Calculated properties

Within r2SCAN meta-GGA, a Ga atom (bonded to 4 O; 3.79 Å from the defect) at interstitial H (charge -1; as H on metal; nearest metals Ga at 1.6 Å, In at 2.0 Å, Zn at 3.0 Å, Ga at 3.1 Å and In at 3.5 Å) in amorphous InGaZnO_x (In/Ga/Zn molar ratio 2/3/1) (remark: such values missed their lab check; a learned potential made the glass; usually not the lowest form at this charge; includes a lasting rearrangement of the glass) is found to have a ⁷¹Ga C_Q of -14.0 MHz and an asymmetry parameter of the nuclear quadrupole interaction of 0.68.
A Ga atom (bonded to 4 O; to 5 O without the defect; 2.46 Å from the defect) at interstitial H (charge -1; as a hydroxyl; nearest metals Ga at 2.4 Å, Ga at 2.5 Å, In at 2.6 Å, In at 2.9 Å and Ga at 3.3 Å) in amorphous In-Ga-Zn oxide (In:Ga:Zn = 3:2:1) was studied in HSE06 on r²SCAN geometries (remark: such values missed their lab check; a learned potential made the glass; metals trap two of the electrons, and in HSE06 such forms are almost never as stable as charge +1), where its ⁷¹Ga C_Q equals 25.3 MHz.
Within r2SCAN meta-GGA, a Ga atom (bonded to 4 O; 3.55 Å from the defect) at an O vacancy holding two H (charge +2; as one H on metal and a hydroxyl; the missing O was bonded to 1 In, 1 Ga and 2 Zn; nearest metals Zn at 1.9 Å, Zn at 2.0 Å, Ga at 2.2 Å, In at 2.4 Å and Ga at 3.5 Å) in amorphous In-Ga-Zn oxide (In:Ga:Zn = 1:4:1) (remark: such values missed their lab check; a learned potential made the glass; the structure isn't a minimum in HSE06) is found to have a ⁷¹Ga C_Q of 24.3 MHz and an asymmetry parameter of the nuclear quadrupole interaction of 0.47.
A Ga atom (bonded to 4 O; 2.68 Å from the defect) at an O vacancy holding two H (charge +2; as one H on metal and a hydroxyl; the missing O was bonded to 1 Ga and 3 Zn; nearest metals Zn at 1.9 Å, Zn at 2.0 Å, Zn at 2.3 Å, Ga at 3.1 Å and Zn at 3.4 Å) in amorphous In-Ga-Zn oxide (In:Ga:Zn = 2:1:3) was studied in LAK on r²SCAN geometries (remark: such values missed their lab check; a learned potential made the glass), where its ⁷¹Ga C_Q equals 11.5 MHz.
Within LAK on r²SCAN geometries, a Ga atom (bonded to 4 O; 3.74 Å from the defect) at interstitial H (charge -1; as a hydroxyl; nearest metals Ga at 2.4 Å, In at 2.8 Å, Ga at 2.9 Å, Ga at 3.1 Å and Ga at 3.4 Å) in In-Ga-O in the amorphous phase (In:Ga at. ratio 1:2) (remark: such values missed their lab check; a learned potential made the glass; metals trap two of the electrons, and in HSE06 such forms are almost never as stable as charge +1) is found to have a ⁷¹Ga C_Q of -11.3 MHz.
Within r2SCAN meta-GGA, a Ga atom (bonded to 4 O; 2.96 Å from the defect) at an O vacancy holding two H (charge 0; as two H on metals; the missing O was bonded to 2 In and 2 Ga; nearest metals Ga at 2.0 Å, Ga at 2.0 Å, In at 2.6 Å, In at 2.6 Å and Ga at 3.5 Å) in In-Ga-O in the amorphous phase (In:Ga at. ratio 2:1) (remark: such values missed their lab check; a learned potential made the glass) is found to have a ⁷¹Ga C_Q of 23.1 MHz and an asymmetry parameter of the nuclear quadrupole interaction of 0.52.
Within LAK on r²SCAN geometries, a Ga atom (bonded to 4 O; 3.50 Å from the defect) at an O vacancy (charge +2; the missing O was bonded to 1 Ga and 2 Zn; nearest metals Zn at 2.2 Å, Ga at 2.7 Å, Zn at 2.8 Å, Zn at 3.0 Å and Ga at 3.5 Å) in amorphous InGaZnO₄ generated with a cooling rate of 3 K/ps (remark: such values missed their lab check; a learned potential made the glass; includes a lasting rearrangement of the glass) is found to have a ⁷¹Ga C_Q of 18.1 MHz.
A Ga atom (bonded to 4 O at 1.79 to 1.88 Å) in amorphous Ga2O3 (defect-free, quenched sample 5) was studied in HSE06 on r²SCAN geometries (remark: such values missed their lab check; a learned potential made the glass; the sign means little, as η is near 1), where its ⁷¹Ga C_Q equals -22.2 MHz.
A Ga atom (bonded to 4 O; 3.60 Å from the defect) at an O vacancy with one H 3.0 Å away (charge -1; as H on metal; the missing O was bonded to 2 Ga and 2 Zn; the metals nearest to the vacant site are Ga at 1.1 Å, Ga at 1.7 Å, Zn at 2.5 Å, Ga at 3.2 Å and Zn at 3.4 Å) in Ga-Zn-O in the amorphous phase (Ga:Zn at. ratio 2:1) was studied in HSE06 on r²SCAN geometries (remark: such values missed their lab check; a learned potential made the glass; metals trap two of the electrons; includes a lasting rearrangement of the glass), where its ⁷¹Ga C_Q equals 21.8 MHz.
A Ga atom (neighbours O at 1.80, 1.85 and 1.86 Å; H at 1.58 Å; nearest metal Zn at 2.98 Å; 1.58 Å from the defect) at an O vacancy with one H 2.4 Å away (charge -1; as H on metal; the missing O was bonded to 3 Ga; the metals nearest to the vacant site are Ga at 1.4 Å, Zn at 2.0 Å, Ga at 2.3 Å, Zn at 3.0 Å and Ga at 3.2 Å) in amorphous InGaZnO_x (In/Ga/Zn molar ratio 1/2/1) was studied in LAK on r²SCAN geometries (remark: such values missed their lab check; a learned potential made the glass; metals trap two of the electrons, and in HSE06 such forms are almost never as stable as charge +1), where its ⁷¹Ga C_Q equals 9.7 MHz and its asymmetry parameter of the nuclear quadrupole interaction equals 0.69.
A Ga atom (bonded to 4 O at 1.80 to 1.88 Å) in Ga-Zn-O in the amorphous phase (Ga:Zn at. ratio 1:1) (quenched, defect-free, sample ID 3) was studied in r2SCAN meta-GGA (remark: such values missed their lab check; a learned potential made the glass), where its ⁷¹Ga C_Q equals 13.9 MHz and its asymmetry parameter of the nuclear quadrupole interaction equals 0.84.
A Ga atom (bonded to 4 O; to 5 O without the defect; 2.48 Å from the defect) at an O vacancy (charge 0; the missing O was bonded to 1 In, 1 Ga and 2 Zn; nearest metals Zn at 1.8 Å, In at 1.9 Å, Zn at 1.9 Å, Ga at 2.5 Å and Zn at 3.4 Å) in amorphous In-Ga-Zn oxide (In:Ga:Zn = 1:1:2) was studied in HSE06 on r²SCAN geometries (remark: such values missed their lab check; a learned potential made the glass), where its ⁷¹Ga C_Q equals -19.3 MHz.
A Ga atom (bonded to 4 O; 3.79 Å from the defect) at an O vacancy (charge 0; the missing O was bonded to 3 Ga; nearest metals Ga at 1.4 Å, Ga at 1.7 Å, Ga at 2.4 Å, Zn at 3.4 Å and Zn at 3.7 Å) in Ga-Zn-O in the amorphous phase (Ga:Zn at. ratio 1:2) was studied in HSE06 on r²SCAN geometries (remark: such values missed their lab check; a learned potential made the glass; includes a lasting rearrangement of the glass), where its ⁷¹Ga C_Q equals 26.2 MHz.
Within r2SCAN meta-GGA, a Ga atom (bonded to 5 O at 1.87 to 2.04 Å) (the lower in coupling of 2 such) in Ga-Zn-O in the amorphous phase (Ga:Zn at. ratio 5:1) (quenched, defect-free, sample ID 7) (remark: such values missed their lab check; a learned potential made the glass) is found to have a ⁷¹Ga C_Q of -17.9 MHz and an asymmetry parameter of the nuclear quadrupole interaction of 0.86.
A Ga atom (bonded to 4 O; 2.43 Å from the defect) at interstitial H (charge +1; as a hydroxyl; nearest metals Ga at 2.4 Å, Ga at 2.5 Å, Ga at 2.5 Å, Ga at 2.6 Å and In at 3.2 Å) in In-Ga-O in the amorphous phase (In:Ga at. ratio 1:1) was studied in r2SCAN meta-GGA (remark: such values missed their lab check; a learned potential made the glass), where its ⁷¹Ga C_Q equals 27.3 MHz and its asymmetry parameter of the nuclear quadrupole interaction equals 0.32.
Within r2SCAN meta-GGA, a Ga atom (with a share of the trapped electrons; neighbours O at 1.84, 1.86 and 1.87 Å; nearest metal In at 2.58 Å; 1.82 Å from the defect) at an O vacancy holding one H (charge -1; as H on metal; the missing O was bonded to 1 In and 2 Ga; nearest metals Ga at 1.8 Å, In at 2.1 Å, Ga at 2.1 Å, Ga at 3.4 Å and Ga at 3.6 Å) in amorphous In-Ga oxide (In:Ga = 1:5) (remark: such values missed their lab check; a learned potential made the glass; metals trap two of the electrons, and in HSE06 such forms are almost never as stable as charge +1) is found to have a ⁷¹Ga C_Q of 20.2 MHz and an asymmetry parameter of the nuclear quadrupole interaction of 0.70.
Within HSE06 on r²SCAN geometries, a Ga atom (bonded to 4 O; 4.00 Å from the defect) at an O vacancy (charge +2; the missing O was bonded to 2 In and 1 Ga; nearest metals In at 2.3 Å, Ga at 2.3 Å, In at 2.4 Å, Ga at 3.2 Å and In at 3.4 Å) in amorphous In-Ga oxide (In:Ga = 3:1) (remark: such values missed their lab check; a learned potential made the glass; includes a lasting rearrangement of the glass) is found to have a ⁷¹Ga C_Q of 21.4 MHz.
A Ga atom (bonded to 5 O; 3.94 Å from the defect) at interstitial H (charge -1; as H on metal; nearest metals In at 1.8 Å, In at 2.2 Å, In at 2.8 Å, Ga at 3.6 Å and In at 3.6 Å) in amorphous In-Ga-Zn oxide (In:Ga:Zn = 3:1:1) was studied in LAK on r²SCAN geometries (remark: such values missed their lab check; a learned potential made the glass; the structure isn't a minimum in HSE06; usually not the lowest form at this charge; includes a lasting rearrangement of the glass), where its ⁷¹Ga C_Q equals -32.3 MHz.
Within LAK on r²SCAN geometries, a Ga atom (bonded to 4 O; 2.38 Å from the defect) at interstitial H (charge +1; as a hydroxyl; nearest metals Zn at 2.4 Å, Ga at 2.4 Å, In at 2.4 Å, In at 2.5 Å and Zn at 2.6 Å) in amorphous InGaZnO_x (In/Ga/Zn molar ratio 5/1/3) (remark: such values missed their lab check; a learned potential made the glass) is found to have a ⁷¹Ga C_Q of -7.9 MHz.
Within HSE06 on r²SCAN geometries, a Ga atom (bonded to 4 O; 3.95 Å from the defect) at interstitial H (charge +1; as a hydroxyl; nearest metals Zn at 2.6 Å, Zn at 2.6 Å, Zn at 2.7 Å, Zn at 3.1 Å and Ga at 3.4 Å) in Ga-Zn-O in the amorphous phase (Ga:Zn at. ratio 1:5) (remark: such values missed their lab check; a learned potential made the glass; includes a lasting rearrangement of the glass; the sign means little, as η is near 1) is found to have a ⁷¹Ga C_Q of -15.5 MHz.
Within r2SCAN meta-GGA, a Ga atom (bonded to 4 O; 3.41 Å from the defect) at an O vacancy holding one H (charge -1; as H on metal; the missing O was bonded to 2 Ga and 1 Zn; nearest metals Ga at 1.7 Å, Zn at 1.9 Å, Ga at 2.5 Å, Zn at 3.2 Å and Ga at 3.3 Å) in amorphous InGaZnO_x (In/Ga/Zn molar ratio 1/3/6) (remark: such values missed their lab check; a learned potential made the glass; it may ionize in a larger cell; metals trap two of the electrons, and in HSE06 such forms are almost never as stable as charge +1) is found to have a ⁷¹Ga C_Q of 11.4 MHz and an asymmetry parameter of the nuclear quadrupole interaction of 0.77.
A Ga atom (bonded to 4 O at 1.83 to 1.86 Å) in amorphous In-Ga-Zn oxide (In:Ga:Zn = 4:1:1) (defect-free, quenched sample 7) was studied in HSE06 on r²SCAN geometries (remark: such values missed their lab check; a learned potential made the glass), where its ⁷¹Ga C_Q equals 7.0 MHz.
A Ga atom (bonded to 4 O at 1.79 to 1.95 Å) in amorphous InGaZnO_x (In/Ga/Zn molar ratio 5/1/6) (quenched, defect-free, sample ID 6) was studied in HSE06 on r²SCAN geometries (remark: such values missed their lab check; a learned potential made the glass), where its ⁷¹Ga C_Q equals 22.1 MHz.
A Ga atom (bonded to 4 O; 3.10 Å from the defect) at interstitial H (charge -1; as H on metal; nearest metals Ga at 1.8 Å, In at 1.9 Å, Ga at 3.1 Å, Ga at 3.3 Å and Ga at 3.3 Å) in amorphous In-Ga-Zn oxide (In:Ga:Zn = 1:3:2) was studied in r2SCAN meta-GGA (remark: such values missed their lab check; a learned potential made the glass; usually not the lowest form at this charge; includes a lasting rearrangement of the glass), where its ⁷¹Ga C_Q equals -23.2 MHz and its asymmetry parameter of the nuclear quadrupole interaction equals 0.64.